HSE gives Cs$_{2}$NaN$_{3}$H$_{6}$ (P4$_{2}$/m, tetragonal) a theoretical least direct gap of 3.17 eV and a theoretical band gap with spin-orbit coupling of 3.06 eV.

HSE predicts that CaC$_{2}$O$_{4}$ (Pmna, orthorhombic) has a theoretical least direct gap of 5.00 eV and a theoretical band gap with spin-orbit coupling of 4.93 eV.

HSE predicts that RbIBr (I4/mmm, tetragonal) has a theoretical least direct gap of 2.83 eV, a theoretical band gap with spin-orbit coupling of 2.56 eV and a theoretical least direct gap with spin-orbit coupling of 2.56 eV.

HSE gives Ba$_{2}$NH (R$\bar{3}$m, rhombohedral) a theoretical least direct gap of 2.24 eV and a theoretical band gap with spin-orbit coupling of 1.97 eV.

HSE gives BaHI3O9 (P21/c) a theoretical least direct gap of 4.82 eV, a theoretical band gap with spin-orbit coupling of 4.63 eV and a theoretical least direct gap with spin-orbit coupling of 4.73 eV.

HSE predicts that IrCdCa$_{2}$O$_{6}$ (R$\bar{3}$, rhombohedral) has a theoretical least direct gap of 1.97 eV.

r2SCAN+U gives SnMnZnO$_{4}$ (P4$_{1}$22, tetragonal) a theoretical least direct gap of 0.94 eV and a theoretical band gap with spin-orbit coupling of 0.94 eV.

HSE gives NaTl2NbSe4 (I-4) a theoretical least direct gap of 2.50 eV, a theoretical band gap with spin-orbit coupling of 2.34 eV and a theoretical least direct gap with spin-orbit coupling of 2.43 eV.